At the r2SCAN+rVV10 level, hexagonal carbon(0001)/V3Sn(100) shows a minimum interfacial distance of 2.26 Å and a contact potential difference (CPD) of 0.53 eV. According to r2SCAN+rVV10, R-3m Sb(0001) on Pnma GeS(100) has a minimum interfacial distance of 3.37 Å and a dipole-induced potential shift at the interface of -0.05 eV. At the r2SCAN+rVV10 level, Nb3B2(110)/aluminum phosphate (0001) shows a minimum interfacial distance of 2.16 Å and a dipole-induced potential shift at the interface of 0.02 eV. According to r2SCAN+rVV10, Ir3Si4(100)/NaTmS2(10-11) has a minimum interfacial distance of 2.17 Å and a dipole-induced potential shift at the interface of 1.61 eV.